A C atom (in a molecule with no bond to the surface; bonded to H and 2 C) of intact adsorbed 2,2,6,6-tetramethyl-3,5-heptanedione (enol) on α-cristobalite SiO2(101) surface with 4.9 single silanol groups per nm² (θ = 0.61 nm⁻²) was studied in HSE06 ΔSCF on r2SCAN+rVV10 geometries (remark: not checked against measurements), where its core-level C 1s binding-energy shift (relative to C bonded to H and 2 C in gaseous Hthd) equals 0.48 eV.
An O atom (of a hydroxyl; neighbours Ga at 1.95 Å (which has 5 O), Zn at 2.03 Å (5 O), In at 2.26 Å (5 O); H at 1.009 Å; 1.01 Å from the defect) at an O vacancy holding two H (charge +2; as one H on metal and a hydroxyl; the missing O was bonded to 2 In, 1 Ga and 1 Zn; nearest metals Ga at 2.0 Å, In at 2.2 Å, Zn at 2.5 Å, In at 2.5 Å and Zn at 3.2 Å) in InGaZnO4 in the amorphous phase was studied in LAK on r2SCAN geometries (remark: such values missed their lab check; a learned potential made the glass), where its ¹⁷O C_Q equals -4.25 MHz and its EFG asymmetry parameter η equals 0.36.
The etch step (*Ge)2(*GeH)GeH + NH3(g) → (*Ge)(*GeH)GeH(NH2) + *GeH (NH3 breaking the Ge-Ge back bond) on H-terminated Ge(100)-(2×1) (one H per dimer atom) (periodic slab with a lateral area of 1.28 nm²) was studied in rev-vdW-DF2//r2SCAN+rVV10 (remark: r2SCAN+rVV10 missed its lab check on barriers), where its E_a (from the adsorbed state) equals 1.65 eV, its transition-state energy minus the sum of the isolated reactant energies equals 1.40 eV, its activation energy of the reverse reaction equals 0.43 eV and its overall activation energy (maximum energy increase from any state to any subsequent state) equals 1.65 eV.
Within rev-vdW-DF2, the reaction Ru(CH2CHCHCH2)(PhEt)(g) + 16 CH3CH2OH(g) → Ru(s) + 16 CH3CHO(g) + 12 CH4(g) (PhEt: ethylbenzene) (remark: this method missed its lab check, putting depositions too far uphill) is found to have a ΔE_rxn (electronic) of 1.03 eV, a reaction free energy ΔG(T = 200 °C, p_i = 1 bar for each gas) of -9.05 eV, a reaction free energy ΔG(T = 300 °C, p_i = 1 bar for each gas) of -10.74 eV and a reaction free energy ΔG(T = 400 °C, p_i = 1 bar for each gas) of -12.43 eV.
Within r2SCAN+rVV10, a shorted FeCAP made of (001)-oriented Pca21 HfO2 and Pt(111) electrodes (single-domain film of 8 cation layers, sharp interfaces, fcc Pt electrodes strained to the film lattice, P relative to cubic fluorite) (remark: the same calculation in HSE06 missed its lab check; the electrode is strained by up to 6.2%; an electrode reconstructed) is found to have an electron barrier Φ_e at the interface with negative bound polarization charge of 3.10 eV, an electron Schottky barrier height with polarization pointing toward the interface of 3.34 eV, a Φ_p (P pointing away from the interface) of 1.89 eV and a hole Schottky barrier height with polarization pointing toward the interface of 1.64 eV.
Within PBE0-D3(BJ)//ωB97X-D3(BJ), the reactant complex of the gas-phase abstraction Ru(CH2CHCHCH2)(PhEt) + CH3 → Ru(cyclo[C(CH2CH2)CHCHCHCHCH])(CH2CHCHCH2) + CH4 (doublet; PhEt: ethylbenzene) (remark: not checked against measurements) is found to have a H − H(separated reactants) at 298 K of -3.1 kJ mol⁻¹.
Within rev-vdW-DF2, the elementary step *PH → *H + *P on the Al/Ir-terminated (110) surface of IrAl (remark: not checked against measurements) is found to have a surface reaction energy ΔE, each adsorbate in its own cell of -0.51 eV.
A Mn-on-Al substitution (Mn_{Al}) in corundum (aluminium oxide) (1 × 10^20 defects per cm^3, each with charge +1 and 3 unpaired electrons, no phonon scattering by free carriers) was studied in r2SCAN + T-matrix and Boltzmann transport (remark: this method missed its lab check on dopants that give free carriers; leaves out scattering by the defect's spin or reorientation), where its mean inverse phonon lifetime at 2 THz from the defect mass difference alone equals 0.083 ns⁻¹, its mean inverse phonon lifetime at 3 THz from the defect mass difference alone equals 0.51 ns⁻¹, its mean inverse phonon lifetime at 4 THz from the defect mass difference alone equals 2.2 ns⁻¹, its mean inverse phonon lifetime at 6 THz from the defect mass difference alone equals 36 ns⁻¹, its mean inverse phonon lifetime at 8 THz from the defect mass difference alone equals 71 ns⁻¹ and its mean inverse phonon lifetime at 12 THz from the defect mass difference alone equals 33 ns⁻¹.
Within HSE06-D3(BJ)//r2SCAN+rVV10 with a ωB97M-V cluster correction, the reaction BCl3(g) → BCl2* + Cl* (dissociative adsorption) at the two atoms of one dimer (bare Si and bare Si) on otherwise H-passivated Si(001)-2×1 surface (2.36 nm² slab cell) (remark: not checked against measurements) is found to have an energy of reaction, from isolated reactants to product of -2.59 eV.
The etch step CHF3(g) → CF2 (near the surface, with no covalent bond to it) + F (on 1 Hf) + H (on 1 O) (CHF3 breaking its C-F bond) on clean monoclinic HfO2(-111) surface (lateral cell area of 1.31 nm²) was studied in rev-vdW-DF2//r2SCAN+rVV10 (remark: not checked against measurements), where its adsorption energy before reaction (negative if bound) equals -0.55 eV and its reaction energy referenced to the separated reactants equals 0.35 eV.
Within transition-state theory on r2SCAN+rVV10 with PBEsol's prefactor, a Co adatom on Rh(111) (remark: this method missed its lab check on barriers; the slab's magnetism may be an artefact; only a scale, as the barrier is under 3 kT) is found to have a k_hop per path along the easiest direction (T = 250 °C) of 1.8e+11 s⁻¹ and a k_hop per path along the easiest direction (T = 400 °C) of 3.4e+11 s⁻¹.
Within r2SCAN, the complex formed by a vanadium-on-Si substitution and a Cl-on-C substitution in 4H-carborundum (4H structure, net charge -1, Cs-symmetric geometry) is found to have an average distance between the defect Cl atom and 2 neighboring Si atoms of 2.217 angstrom and a net spin magnetic moment of 3 μB.
Within r2SCAN, cubic zinc-blende Al0.67Sc0.33N with 25% of the cations substituted by Ga (fully relaxed, single Al20Sc16Ga12N48 SQS) (remark: not checked against measurements) is found to have a relative energy with respect to the wurtzite phase of 84.7 meV per formula unit.
Within harmonic transition-state theory on rev-vdW-DF2, the reaction MoH((CH3)3CN)2Cl* → Mo((CH3)3CN)2Cl* + H* on Mo(110) (remark: this method missed its lab check on barriers; a ligand is bound by another atom than usual) is found to have a base-10 logarithm of the forward reaction rate constant in s⁻¹ at 200 °C of 7.8, a base-10 logarithm of the forward reaction rate constant in s⁻¹ at 300 °C of 8.8 and a base-10 logarithm of the forward reaction rate constant in s⁻¹ at 400 °C of 9.4.
the Σ33 (714)[11-2] symmetric tilt grain boundary in CsCl-type NiAl was studied in r2SCAN (remark: not checked against measurements), where its GB energy equals 1.335 J/m2 and its V_xs/A equals 0.35 angstrom.
Within transition-state theory on r2SCAN-D4//PBE0-D3(BJ) with Lindemann falloff, the gas-phase reaction Al(acac)Cl2 → Al(CH3)Cl2 + CH3C(O)CHCO (acac: acetylacetonate) (remark: the same calculation in ωB97M-V missed its lab check on main-group rates; the saddle lies below the separated products; a bond opens before this saddle, over an unknown barrier) is found to have a log10 of the upper-bound first-order rate constant (s⁻¹) at 300 °C under 100 Pa of N2 of -11.7.
oxygen vacancy (V_O) close to the interface between amorphous HfO2 and amorphous InGaZn4O7 (mixed In/Zn coordination (1 In, 3 Zn), 5.5 Å inside a-InGaZn4O7 from interface 1, E_F at the top of the a-InGaZn4O7 valence band, μ set by molecular O2) was studied in HISS (remark: one site in one model; a nearby site is lower; a lower state of another sort isn't counted; not converged with the cell's size; a lower structure may be missing; not checked against measurements), where its ΔH_f (q = +2) equals -2.11 eV.
Within r2SCAN, the Si adatom on the mixed Ni/Si-terminated NiSi(010) surface (MnP structure) (bulk-truncated surface) (remark: not checked against measurements; its lowest form is Si on Ni's site plus Ni adatom; this ideal face wouldn't be stable in equilibrium) is found to have a Vineyard hopping prefactor ν across [100] of 25 THz and a magnitude of the imaginary phonon frequency at the diffusion saddle point, across [100] of 1.9 THz.
Within r2SCAN+rVV10, a full inhibitor layer of benzotriazole (bound by benzotriazole → C6H4N3* + ½ H2) on TiN (100), bare (1.78 nm² periodic slab, molecular surface concentration 5.0 nm⁻²) (remark: its electronic state is in doubt) is found to have a mean d(N-Ti) of the bonds to the surface of 2.17 angstrom, a mean q_B of the largest adsorbed fragment of each molecule of -0.67 e and a dipole moment change per cell with respect to the uninhibited surface (positive end outward = positive) of -1.05 e Å.
Within HSE06, the H–vacancy complex (H_{i}–v_{O}) in hafnon (hafnium(IV) silicate) (charge -2, spin 1/2, about C1 symmetry, nucleus: O with 1 Si at 1.72 Å and 2 Hf at 2.09 to 2.21 Å, 3.79 Å from the atom with the most spin) (remark: the sign means little, as η is near 1) is found to have a ¹⁷O nuclear quadrupole coupling e²Qq/h of 2.83 MHz and an EFG asymmetry parameter η of 0.93.
Within r2SCAN+rVV10, the band of the skeletal bend at CH bonded to two C and Hf (the lower in wavenumber of 2 such; 2 modes per cell) at the reacting site after the step N-H* + HfCp(NMe2)3 → N-Hf(C5H5)(NMe2)2* + HNMe2 on β-Si3N4(0001) with 6.0 NH2 and 6.0 NH per nm² (1.5 nm² cell) (remark: not checked against measurements; the product may have lower forms) is found to have an infrared intensity per cell for polarization perpendicular to the surface of 0.1 km/mol.
Within r2SCAN ΔSCF, In on the As site (In_{As}) in CuAu-type InGaAs2 (In and Ga in alternate (001) planes (the real alloy is mostly random), charge 0, atom: In with 2 Ga at 2.53 Å and 2 In at 2.86 Å, part of the defect) (remark: such values missed their lab check, which had only other elements; one k-point can split like atoms by about 0.3 eV; less sure, as charge may have moved towards the hole) is found to have a binding-energy shift of the In 3d photoemission peak from its position in the defect-free material of -0.54 eV and a final-state term of the In 3d CLS (referenced to the defect-free bulk) of -0.36 eV.
The reaction HCl(g) → HCl(surface, split or whole) on anatase TiO2(101) with 3.4 HCl per nm² adsorbed on the clean surface (lateral cell area of 1.16 nm²) was studied in HSE06//r2SCAN+rVV10 (remark: not checked against measurements), where its average reaction energy from zero to this coverage equals -0.94 eV and its ΔE_r averaged over the coverage interval starting at 2.6 nm⁻² and ending at this coverage equals -0.96 eV.
The reaction Ta(NMe2)5 → C10H29N5Ta* + H* (by C-H scission; Ta(NMe2)5 = pentakis(dimethylamido)tantalum) on clean (0001) surface of cobalt (lateral cell area: 0.84 nm²) was studied in r2SCAN+rVV10 (remark: crowded by its periodic images), where its QTAIM charge of the reacting Co atom at the transition state equals 0.04 e, its QTAIM charge of the reacting C atom at the transition state equals 0.55 e and its QTAIM charge of the reacting H atom at the transition state equals -0.27 e.
the isolated neutral S–Ni diatomic system (head-on approach along the lowest potential curve found, at the stated c.m. energy) was studied in scalar-relativistic ωB97M-V (remark: not checked against measurements), where its distance of closest approach at 1000 eV equals 0.4742 angstrom and its distance of closest approach at 3000 eV equals 0.3186 angstrom.
The etch step HCl(g) → Cl (on 1 Ga) + H (on 1 As) (HCl splitting its H-Cl bond, starting over Ga and As) on unpassivated GaAs(110) surface (periodic slab with a lateral area of 1.35 nm²) was studied in rev-vdW-DF2//r2SCAN+rVV10 (remark: not checked against measurements), where its reactant adsorption energy (negative if bound) equals -0.26 eV and its ΔE_rxn from isolated reactants to product equals -1.15 eV.
Within PBE0-D3(BJ)//ωB97X-D3(BJ), the gas-phase dissociation MoCl5(SMe2) → MoCl5 + Me2S (remark: not checked against measurements) is found to have a bond dissociation energy D_0 of 0.91 eV.
Within ωB97M-V/SMD//B3LYP-D4, low-k OSG Si-O scission by HF with HCl (aqueous, cluster model Si(OSiH3)2(CH3)-OSiH3) (reactants plus 3 explicit H2O, preformed etchant complex conc. 1 M, associative mechanism) (remark: this method missed its lab check) is found to have an electronic energy change on forming the reactant complex from the isolated reactants of -36.1 kJ mol⁻¹, a ΔE_elec of TS1 (Si–F formation, 3 H transfers) vs. separated reactants of 5.1 kJ mol⁻¹, an electronic energy ΔE of the first intermediate (an adduct) with the separated reactants as zero of -22.9 kJ mol⁻¹, an electronic energy of the second intermediate (adduct) relative to the isolated reactants of -23.1 kJ mol⁻¹, a second-step (Si–O bond scission) transition-state electronic energy relative to the reactants at infinite separation of -21.9 kJ mol⁻¹ and an electronic energy of the post-reaction complex with respect to the separated reactants of -55.1 kJ mol⁻¹.
Within scalar-relativistic r2SCAN, the isolated neutral Ge–Cs diatomic system (sign convention: + for a positive Cs end, state: lowest found) is found to have a dipole moment function μ(R) at R = 1.3 Å of 4.37 D, a dipole moment function μ(R) at R = 1.4 Å of 4.67 D, a dipole moment function μ(R) at R = 1.5 Å of 4.95 D, a dipole moment function μ(R) at R = 1.6 Å of 5.19 D, a dipole moment function μ(R) at R = 1.8 Å of 5.60 D and a dipole moment function μ(R) at R = 2 Å of 5.96 D.
Within r2SCAN+rVV10, the reaction HfCp(NMe2)3 → C11H22HfN3* + H* (by C-H scission; HfCp(NMe2)3 = (cyclopentadienyl)tris(dimethylamido)hafnium) at a full inhibitor layer of HCOOH (bound by HCOOH → CHO2* + ½ H2; 6.7 per nm²) on clean (111) surface of copper (lateral cell area: 1.48 nm²) (remark: not checked against measurements; an unconfirmed saddle; the inhibitors move aside, over an unknown barrier) is found to have a transition-state level, with the zero of energy at the separated reactants of -0.26 eV, an activation barrier relative to the adsorbed state of 0.68 eV and a ΔE_TS, inhibited minus uninhibited surface, each at its best site of 0.38 eV.
free-standing 2H-WS2 monolayer with Pd at the W site was studied in r2SCAN+rVV10, where its lowest-energy charge state for a mid-gap Fermi level equals 0.00 e.
the gas-phase ion-pair formation e⁻ + GeHMeCl2 → GeHMeCl⁺ + Cl⁻ + e⁻ was studied in PBE0-D3(BJ)//ωB97X-D3(BJ) (remark: not checked against measurements), where its thermochemical threshold at 0 K equals 8.04 eV.